Computed values

Pb3Po2At2 (space group C2/m, #12) / r²SCAN+rVV10 / calculated band-gap energy: 0.90 eV
La4CoZn3 (space group P4/mmm, #123) / DFT-r2SCAN / ħω_p: 3.52 eV / root-mean-square Fermi velocity: 3.93 ×10⁵ m/s / ρ·λ: 17.2 ×10⁻¹⁶ Ω m² / smallest intraband plasma frequency: 2.58 eV / maximum plasma frequency: 3.90 eV / resistivity × MFP along the best axis: 14.1 ×10⁻¹⁶ Ω m²